Computed values

formula, case, functional, remark, ¹⁷O quadrupolar coupling constant C_Q [MHz]
amorphous InGaZnO4 of low density (5.24 g/cm³), "O atom (bonded to 2 In and 1 Zn; 3.95 Å from the defect) at interstitial H (charge -1; as a hydroxyl; nearest metals Zn at 2.4 Å, Zn at 2.4 Å, Ga at 2.7 Å, In at 3.0 Å and Zn at 3.4 Å)", HSE06 on r²SCAN geometries, "such values missed their lab check; a learned potential made the glass; metals trap two of the electrons, and in HSE06 such forms are almost never as stable as charge +1; includes a lasting rearrangement of the glass", 5.43